Compound	Symmetry	System	Theory	Remark	Result
NiTlSe	C2/m	cell parameters taken from PtTlSe	DFT-r2SCAN	-	D(E) averaged from about 0.2 eV below to about 0.2 eV above E_F 0.308 states/eV per atom
Y2WMoGe2C	Cm	+3% uniaxial strain along [001]	DFT-r2SCAN	doubtful: the average over energy may be far from the value at the Fermi level itself, and can even change the other way	D(E) averaged from about 0.2 eV below to about 0.2 eV above E_F 0.255 states/eV per atom
Sc2TaC2	C2/c	biaxial ε_∥ = -3%, (001) plane	AM05	-	D(E) averaged from about 0.2 eV below to about 0.2 eV above E_F 0.400 states/eV per atom
Ba2IrHgN	P4/mmm	-	DFT-r2SCAN	-	D(E) averaged from about 0.2 eV below to about 0.2 eV above E_F 0.473 states/eV per atom
HfTiCu	Cmmm	-	DFT-r2SCAN	-	D(E) averaged from about 0.2 eV below to about 0.2 eV above E_F 0.485 states/eV per atom; Voigt–Reuss–Hill shear modulus 58.27 GPa; E_VRH 151.8 GPa; Poisson's ratio (Hill) 0.302; polycrystalline longitudinal sound velocity 4.660 km/s; S-wave velocity of the polycrystalline material 2.479 km/s
AuBiS	P1	on the lattice of CuBiS	TM	-	D(E) averaged from about 0.2 eV below to about 0.2 eV above E_F 0.063 states/eV per atom
TaTiPt2	P4/mmm	cell parameters taken from TaTiRu2	TM	-	D(E) averaged from about 0.2 eV below to about 0.2 eV above E_F 1.239 states/eV per atom; mean carrier speed at the Fermi energy 4.203 10⁵ m/s
PtCo2NiGe4	Pm	-	WC	-	D(E) averaged from about 0.2 eV below to about 0.2 eV above E_F 0.325 states/eV per atom
La3Rh2CdGa2	Amm2	cell parameters taken from La3Rh2InGa2	DFT-PBEsol	-	D(E) averaged from about 0.2 eV below to about 0.2 eV above E_F 0.803 states/eV per atom
BaIr2Tl5	Immm	-	vdW-DF2	-	D(E) averaged from about 0.2 eV below to about 0.2 eV above E_F 0.497 states/eV per atom
IrCu6	R-3m	+1% strain applied along the [0001] axis	DFT-PBEsol	-	D(E) averaged from about 0.2 eV below to about 0.2 eV above E_F 0.409 states/eV per atom; energy relative to the unstrained structure 0.942 meV atom⁻¹; uniaxial stress (tension positive) 2.835 GPa
CoFePtNi	P4mm	-	DFT-r2SCAN	-	D(E) averaged from about 0.2 eV below to about 0.2 eV above E_F 0.544 states/eV per atom; mean carrier speed at the Fermi energy 4.026 10⁵ m/s; spin polarization ratio near the Fermi energy -51.82 %; maximum spin magnetic moment on a single atom 3.214 μ_B
Zr3Ir2Cu	Cmmm	-	WC	-	D(E) averaged from about 0.2 eV below to about 0.2 eV above E_F 0.637 states/eV per atom
Zr3W2	I4/mmm	+1.6% strain applied along the [001] axis	r2SCAN+SOC	-	D(E) averaged from about 0.2 eV below to about 0.2 eV above E_F 1.423 states/eV per atom; energy relative to the unstrained structure 1.010 meV atom⁻¹; uniaxial stress (tension positive) 1.212 GPa
TaRh2	Immm	cell parameters taken from TaPt2	AM05	-	D(E) averaged from about 0.2 eV below to about 0.2 eV above E_F 1.149 states/eV per atom; mean carrier speed at the Fermi energy 3.046 10⁵ m/s
Y2Co5P2	P4/mmm	-1.5% biaxial strain in the (001) plane	MGGAC	-	D(E) averaged from about 0.2 eV below to about 0.2 eV above E_F 0.351 states/eV per atom; spin polarization ratio near the Fermi energy 5.93 %; maximum spin magnetic moment on a single atom 1.425 μ_B